A sheet of Sc₂Se₃ (scandium(III) selenide) [R3̄m, no. 166] (3 ML) was studied in r²SCAN+D3(BJ), where its calculated band gap equals 1.63 eV. Experiment gives bulk Sc2Se3 (Fddd) a band gap of 2.13 eV.

A zirconium dopant on a titanium site (ZrTi) (14-fold site) in ordered Hf₀.₅Ti₁.₅Al [P3̄m1, no. 164] (5.56% Zr doping) was studied in optB88-vdW, where its density of states within about 0.4 eV of the Fermi level equals 1.009 states/eV per atom.

a Pb₃SSe₂(1 0 0) slab [P2₁/m, no. 11] (film thickness 14.8 Å) was studied in HSEsol, where its calculated smallest direct gap equals 1.155 eV.

Within DFT (PBEsol), a neutral gallium antisite on the molybdenum site (GaMo) in Hf₂MoGa₅ [I4/mmm, no. 139] (calculated in a cell of 32 atoms) is found to have a density of states within about 0.4 eV of the Fermi level of 0.409 states/eV per atom.